## BaAl2Ge2 (I4/mmm), (101) surface, 4.0 Å film
r2SCAN results
ionisation energy: 4.24 eV

## Y₂GeSb (No. 63)
PBEsol results
θ_D^el: 292.2 K

## Sc₂Pd₂Ag(100) surface (No. 127), film thickness 14.7 Å
r2SCAN results
surface energy per unit area: 1.48 J/m2

## Ba₂ScO₄(001) surface (No. 139), film thickness 6.6 Å
r2SCAN results
work function: 4.21 eV

## Ag₄Hg₂Sn₂Se₃STe₄ (No. 8)
PET-OMAD-S (machine-learned potential) results
E_form: -0.14 eV atom⁻¹

## Lu₅ScRu₄Al₂ (No. 139)
PBEsol results
DOS within ~0.4 eV of E_F: 0.547 states/eV per atom
formation energy referenced to the P4/mmm phases of Sc₃Ru₂Al and Lu₃Ru₂Al: 12.93 meV atom⁻¹

## IrPtGe₂ (No. 11)
PET-MAD-S 1.6 (machine-learned potential) results
lowest zone-centre optic mode frequency (negative when imaginary): 58.45 1/cm

## WMoSeTe₃ (No. 25)
HSE06 results
computed width of the largest electronic gap close to E_F: 1.109 eV
computed E_LUMO − E_HOMO: 1.109 eV

## Pb₂CdO₂Cl₂ (No. 12), nanosheet, number of layers: 2
HSE06 results
computed direct band gap: 3.646 eV

## lutetium orthosilicate (No. 14), hafnium-on-lutetium substitution (site 2 of 2), substitution level 1/8
LMBJ results
cell spin magnetic moment: 1 μ_B

## NbMnFeAl (F-43m), (110) surface, 4.2 Å film
SevenNet-0 (machine-learned potential) results
surface energy per unit area: 2.23 J/m2

## NbMo₄Pt₂Cu (No. 115), manganese-on-copper substitution, substitution level 1/4
PBEsol results
energy of substitution: -0.27 eV

## HfTi₂V₂N₅(110) surface (No. 139), film thickness 4.2 Å
PET-OMat-S (machine-learned potential) results
surface energy per unit area: 0.98 J/m2

## Cs₂NaLiTe₂ (No. 115), iodine-on-tellurium substitution, substitution level 1/8
SOGGA results
energy of substitution: 0.67 eV

## MgCd₄Zn₃S₈ (No. 8), neutral antisite zinc on the cadmium sublattice (site 3 of 4), periodic cell with 32 atoms
r²SCAN+D3(BJ)-ATM results
computed width of the largest electronic gap close to E_F: 2.118 eV
computed E_LUMO − E_HOMO: 2.118 eV

## YCuP (No. 187)
PET-OMat-S (machine-learned potential) results
E_form: -1.04 eV atom⁻¹

## Mg3Cd2HgS6 (Cm), Ga substituting for Cd (site 2 of 2), 1 in 6
r²SCAN+D4 results
remark: doubtful: it includes the strain energy of another functional's geometry
energy of substitution: 1.11 eV

## Ba₇LaBi₂Se₄ (No. 6), two dopants in close proximity
HSE06 results
remark: doubtful: it includes the strain energy of another functional's geometry
defect–defect interaction energy (negative if attractive): -0.189 eV

## CrPd5P (P4/mmm), neutral Cr interstitial, 28-atom cell
MS-PBEl results
DOS within ~0.4 eV of E_F: 0.563 states/eV per atom
spin polarization near the Fermi level: 66.13 %
cell spin magnetic moment: 18.46 μ_B
largest on-site spin moment: 3.487 μ_B

## CsO₄Br (No. 141), neutral bromine vacancy defect, vs. pure elements, 24 atoms/cell
TM results
formation energy: 0.59 eV

## La₁₄InSn (No. 123), neutral lanthanum vacancy defect (site 5 of 5), vs. pure elements, 32 atoms/cell
r²SCAN+SOC results
remark: doubtful: it includes the strain energy of another functional's geometry
formation energy: 1.17 eV

## osmium disilicide (No. 64), ruthenium-on-osmium substitution (site 2 of 2), substitution level 1/8
PET-OMat-S (machine-learned potential) results
energy of substitution: -0.22 eV

## KRhSeS (C2/m)
PBEsol results
bulk modulus: 64 GPa

## RuIr₃(111) surface (No. 221), film thickness 4.4 Å
HSE06 results
work function: 5.47 eV